With vdW-DF-cx, we obtain for Cr3Ga2Mn in Amm2, #38 (remark: doubtful: it includes the strain energy of another functional's geometry) an alloy formation enthalpy from the I4/mmm parent compounds Mn2Ga and Cr2Ga of -12.76 meV/atom. With DFT-LDA, we obtain for CrGaMn in Fmm2, #42 (remark: doubtful: it includes the strain energy of another functional's geometry) an alloy formation enthalpy from the I4/mmm parent compounds Mn2Ga and Cr2Ga of -25.30 meV/atom.